Within DFT (r2SCAN), CaBe2Ge2-type SmNi₂As₂ is found to have a highest phonon energy of 33 meV.
Within DFT (r2SCAN), TaMo₃ (space group Immm) is found to have a highest phonon energy of 33 meV.